Q: What does TM give for a 2D sheet of chromium thiochloride (bilayer, one layer rotated by 180°, Cl directly above Cl) (remark: doubtful)?
A: The ionization potential (IP) is 6.6 eV.

Task: estimate the rVV10 result for a 2D sheet of PbAt2 (bilayer, one layer rotated by 180°, At directly above At).
Answer: ionization potential (IP) 5.8 eV